First-principles data

Calculations on the (110) surface of FeCoPt2 (Pmmm) (8.7 Å film) with GGA-PBEsol yield a density of states within about 0.2 eV of the Fermi level of 0.987 states/eV per atom, a spin polarisation near the Fermi level of -57.54 % and a largest spin moment on one atom of 3.013 μB.
With rVV10, we obtain for SnPbGe2Se4 (Pm) a volume of 27.1 Å³/atom.
With LDA, we obtain for a nanosheet of rhombohedral boron nitride (3-layer slab) (remark: doubtful) an ionization energy of 5.84 eV.
With GGA-PBEsol, we obtain for a neutral Ge vacancy defect (site 1 of 4) in ordered Sn0.125Ge0.4375Si0.4375 (C2, no. 5) (supercell size: 32 atoms) a calculated gap between filled and empty levels of 0.000 eV.
With r²SCAN, we obtain for neutral antisite Mn on the Li sublattice (site 2 of 3) in layered Li2MnO3 (C2/m, no. 12) (supercell size: 36 atoms) a net spin moment of the cell of 4.013 μB and a largest spin moment on one atom of 3.840 μB.
Calculations on pyrite-type palladium diarsenide(001) (film thickness 6.0 Å) with optB88-vdW yield an ionization energy of 4.97 eV.
With GGA-PBEsol, we obtain for ordered Zr0.5Ti0.5Si(010) (P21/m, no. 11) (film thickness 7.4 Å) a surface energy of 2.07 J/m2.
Calculations on a neutral In vacancy defect (site 1 of 4) in ordered In0.8Al0.2As (Cm, no. 8) (30-atom cell, chemical potentials of the pure elements) with r²SCAN (remark: doubtful) yield a formation energy of 3.83 eV.
Calculations on a Cd-on-Al substitution (14-fold site) in IrCu2Al3 (C2/m, no. 12) (1 of 12 replaced) with GGA-PBEsol yield a lattice constant a of 4.214 Å, a lattice constant b of 12.66 Å, a lattice constant c of 2.989 Å, a mean distance from the doped site to its 14 nearest neighbours of 2.813 Å and a change in volume per atom of 1.725 %.
Calculations on a neutral N vacancy defect (site 2 of 3) in AlB5N3P3 (Cm, no. 8) (36-atom cell, chemical potentials of the pure elements) with PBE+D3(BJ) yield a formation energy of 3.36 eV.
Calculations on a neutral As vacancy defect (site 3 of 4) in Al6PAs4Sb (P3m1, no. 156) (supercell size: 48 atoms) with GGA-PBEsol yield a calculated gap between filled and empty levels of 0.000 eV.
With GGA-PBE, we obtain for a film with its surfaces parallel to the (11-20) planes of VSe (vanadium(II) selenide) (thickness ~7 Å, S replacing the outermost Se atoms) a work function of 4.39 eV.